Relaxed structures from a DFT study of the aqueous equilibrium [Au(C2H3O2)(H2O)3]²⁺ ⇌ [Au(C2H3O2)(OH)(H2O)2]⁺ + H⁺; ligand, in any protonation state: acetate

They can include metastable forms and fragments. Learned potentials proposed many of the starting structures.

A dissolved species (1 Au, 2 C, 8 H and 5 O atoms, charge +1, singlet), relaxed in B3LYP-D4 in a continuum of water:
16
pbc="F F F"
Au 0.671 0.126 -1.269
O 0.164 0.256 0.721
C -0.718 -0.405 1.342
C -0.964 -0.111 2.78
O -1.439 -1.314 0.786
H -1.902 0.466 2.844
H -0.143 0.478 3.203
H -1.109 -1.052 3.33
O 1.259 0.149 -3.13
O -0.617 -1.323 -1.606
O 2.112 1.554 -0.871
H 0.875 -0.635 -3.562
H -1.215 -1.414 -0.22
H -1.266 -0.998 -2.258
H 2.535 1.889 -1.686
H 1.757 2.335 -0.403

A dissolved species (1 Au, 2 C, 8 H and 5 O atoms, charge +1, singlet), relaxed in B3LYP-D4 in a continuum of water:
16
pbc="F F F"
Au 0.552 1.168 -0.016
O -0.553 -0.328 0.682
C -0.708 -1.486 0.08
C -1.657 -2.398 0.806
O -0.163 -1.801 -0.983
H -2.679 -2.15 0.474
H -1.44 -3.44 0.54
H -1.601 -2.248 1.891
O -0.126 2.237 1.467
O 1.695 2.786 -0.571
O 1.286 0.157 -1.658
H -0.699 1.652 1.995
H 1.472 3.587 -0.055
H 1.573 3.02 -1.513
H 0.807 -0.742 -1.577
H 2.243 -0.014 -1.564

A dissolved species (1 Au, 2 C, 8 H and 5 O atoms, charge +1, singlet), relaxed in B3LYP-D4 in a continuum of water:
16
pbc="F F F"
Au 1.21 -0.758 0.263
O -0.527 -0.023 -0.556
C -1.292 0.865 -0.079
C -2.49 1.281 -0.857
O -1.077 1.452 1.045
H -2.706 0.562 -1.655
H -2.274 2.267 -1.3
H -3.348 1.396 -0.18
O 1.321 -2.026 -1.369
O 1.112 0.453 1.81
O 2.861 -1.573 0.908
H 0.921 -1.643 -2.175
H 2.245 -2.25 -1.599
H 1.061 -0.098 2.613
H -0.203 1.116 1.491
H 3.186 -1.02 1.641

A dissolved species (1 Au, 2 C, 8 H and 5 O atoms, charge +1, singlet), relaxed in B3LYP-D4 in a continuum of water:
16
pbc="F F F"
Au -1.004 0.474 -0.673
O 0.575 -0.682 -0.326
C 1.152 -0.828 0.846
C 2.354 -1.729 0.803
O 0.778 -0.271 1.883
H 3.245 -1.087 0.701
H 2.315 -2.417 -0.05
H 2.429 -2.279 1.751
O -0.933 -0.152 -2.518
O -1.209 1.157 1.263
O -2.67 1.569 -1.183
H -0.139 -0.711 -2.594
H -0.428 0.692 1.729
H -1.057 2.12 1.324
H -2.65 2.471 -0.806
H -2.758 1.674 -2.152

A dissolved species with 12 outer waters (1 Au, 2 C, 32 H and 17 O atoms, charge +1, singlet), relaxed in B3LYP-D4 in a continuum of water:
52
pbc="F F F"
Au 0.184 1.52 0.124
O -1.317 2.429 -0.942
C -2.359 2.973 -0.469
C -3.34 3.58 -1.412
O -2.61 3.036 0.786
H -3.382 4.664 -1.218
H -4.337 3.164 -1.204
H -3.052 3.393 -2.452
O 1.053 1.168 -1.676
O -0.688 1.935 1.861
O 1.698 0.658 1.023
H 0.325 0.864 -2.353
H 1.73 0.405 -1.665
H -0.987 1.053 2.233
H -1.826 2.578 1.365
H 1.745 1.037 1.931
O 3.886 -3.196 2.271
H 4.573 -2.595 2.6
H 3.481 -3.562 3.074
O -3.695 -0.25 4.356
H -3.79 0.634 4.745
H -4.516 -0.385 3.857
O -3.005 -0.001 -1.95
H -3.639 -0.589 -2.385
H -2.726 -0.486 -1.128
O -2.179 -1.418 0.192
H -1.926 -1.066 1.072
H -1.421 -1.979 -0.107
O 2.094 -1.959 0.561
H 2.725 -2.37 1.196
H 1.915 -1.039 0.88
O 2.648 -0.869 -1.853
H 2.619 -1.355 -0.99
H 3.596 -0.678 -2.056
O -0.122 -2.995 -0.699
H 0.676 -2.692 -0.205
H 0.078 -2.772 -1.634
O -1.513 -0.428 2.74
H -0.845 -0.95 3.21
H -2.297 -0.375 3.346
O 1.582 2.059 3.477
H 0.677 2.202 3.127
H 1.459 1.527 4.278
O -0.678 0.302 -3.334
H -1.542 0.182 -2.86
H -0.314 -0.607 -3.45
O 0.667 -2.103 -3.269
H 0.929 -2.681 -4
H 1.503 -1.722 -2.903
O 5.272 -0.338 -2.435
H 5.504 0.594 -2.292
H 5.489 -0.501 -3.367

A dissolved species with 12 outer waters (1 Au, 2 C, 32 H and 17 O atoms, charge +1, singlet), relaxed in B3LYP-D4 in a continuum of water:
52
pbc="F F F"
Au 0.422 -0.623 1.228
O 2.209 -0.733 2.129
C 2.434 -0.275 3.337
C 3.799 -0.635 3.856
O 1.615 0.37 4.001
H 4.555 -0.541 3.064
H 3.775 -1.69 4.175
H 4.055 -0.004 4.716
O 0.992 -2.285 0.334
O -0.126 1.094 2.189
O -1.36 -0.623 0.291
H 0.28 -2.564 -0.288
H 0.372 1.003 3.051
H 0.31 1.925 1.692
H -1.536 0.278 -0.199
H -1.395 -1.378 -0.402
O -1.174 -2.55 -1.375
H -1.083 -2.125 -2.266
H -1.909 -3.21 -1.43
O 0.911 3.049 1.021
H 0.316 3.822 1.157
H 0.869 2.849 0.052
O -3.192 -4.386 -1.426
H -4.051 -3.998 -1.658
H -3.058 -5.089 -2.082
O 1.455 0.251 -2.86
H 0.656 -0.249 -3.141
H 2.002 -0.382 -2.336
O -0.889 -1.068 -3.616
H -1.657 -0.44 -3.551
H -0.925 -1.445 -4.509
O -0.937 5.072 1.472
H -1.086 5.723 0.768
H -0.838 5.594 2.285
O 2.992 -1.47 -1.345
H 3.32 -2.23 -1.848
H 2.313 -1.839 -0.727
O 0.596 2.429 -1.608
H 0.967 1.618 -2.065
H 0.667 3.156 -2.245
O -1.858 1.581 -0.847
H -2.171 2.119 -0.074
H -0.992 1.973 -1.135
O -2.918 0.695 -3.227
H -2.67 1.059 -2.344
H -3.772 0.256 -3.089
O -2.538 2.771 1.495
H -1.969 2.154 1.989
H -2.051 3.624 1.528
O 1.641 -4.14 2.278
H 1.249 -4.984 2.012
H 1.38 -3.508 1.568
